Q: What does r2SCAN+rVV10 give for Ba2ZnAs2 (Ibam)?
A: The energy separation ΔE to the next valence band is 0.00 eV.

Task: estimate the DFT-r2SCAN result for Cu₂GeS₂Te₂Zn (Fmm2, orthorhombic).
Answer: formation energy -0.3 eV atom⁻¹

Task: estimate the DFT-r2SCAN result for AsCaCuO₅ (P2₁2₁2₁, orthorhombic).
Answer: average Bader charge of Ca 1.67 e, average Bader charge of Cu 1.36 e, average Bader charge of As 2.80 e and average Bader charge of O -1.17 e

Q: What does r2SCAN+U+rVV10 give for Cl₆Cr₂Rb (P3̄1m, trigonal)?
A: The theoretical Eg is 0.2 eV.

Q: What does r2SCAN+U give for CaMn₂O₄ (I4₁/a, tetragonal)?
A: The E_above_hull is 68 meV/atom and the ρ is 4.15 g/cm3.
In experiments on CaMn2O4 (marokite, Pbcm), the density is 4.63 g/cm³ (calculated from X-ray cell).

Q: What does DFT-r2SCAN give for CuGaNb (I4/mmm, tetragonal)?
A: The average Bader charge of Nb is 0.94 e, the average Bader charge of Cu is -0.29 e and the average Bader charge of Ga is -0.65 e.

Q: What does r2SCAN+rVV10 give for CsAl(NH2)4 (P4/n)?
A: The basal-plane hole effective mass is 14 m₀ and the hole effective mass along the c axis is 3.4 m₀.

Task: estimate the r2SCAN+rVV10 result for AuBrCsI₂ (I4/mmm, tetragonal).
Answer: mean Bader basin volume V_Bader of Cs 40.9 Å³, mean Bader basin volume V_Bader of Au 22.5 Å³, mean Bader basin volume V_Bader of I 44.4 Å³ and mean Bader basin volume V_Bader of Br 38.0 Å³

Task: estimate the r2SCAN+rVV10 result for CuKMgSe₂ (P2/c, monoclinic).
Answer: energy separation ΔE to the next valence band 0.08 eV

Task: estimate the r2SCAN+rVV10 result for Cu2MgGeTe4 (I-42m).
Answer: basal-plane hole effective mass 0.51 m₀ and hole effective mass along the c axis 0.50 m₀

Task: estimate the DFT-r2SCAN result for AlCu₃ (Immm, orthorhombic) (remark: metallic, and in good metals electrons carry most of the heat).
Answer: ratio of bulk modulus to shear modulus 3.56, longitudinal sound velocity vL 5.27 km s⁻¹, transverse elastic wave velocity vt 2.38 km s⁻¹, Debye velocity 2.69 km s⁻¹, Debye characteristic temperature 349 K and minimum lattice thermal conductivity κ_min 1.1 W/m-K

Q: What does r2SCAN+rVV10 give for BaCaInN (Cmcm, orthorhombic)?
A: The Ba 5p electron count per atom (filled states) is 5.9, the mean energy of the filled barium 5p states measured from the Fermi level is -12.99 eV, the In 5s electron count per atom (filled states) is 1.4, the mean energy of the filled indium 5s states measured from the Fermi level is -4.95 eV, the In 5p electron count per atom (filled states) is 2.2 and the mean energy of the filled indium 5p states measured from the Fermi level is -1.36 eV.